According to r²SCAN+rVV10 on rescaled r²SCAN geometries, He bound to the Ti vacancy in Ti$_2$N in P4$_2$/mnm, tetragonal (remark: not checked against measurements) has a common logarithm of the vacancy content per matrix atom that puts half of the He in He–vacancy complexes at 100 °C of -25.5, a common logarithm of the vacancy content per matrix atom that puts half of the He in He–vacancy complexes at 400 °C of -13.9 and a common logarithm of the vacancy content per matrix atom that puts half of the He in He–vacancy complexes at 800 °C of -8.6.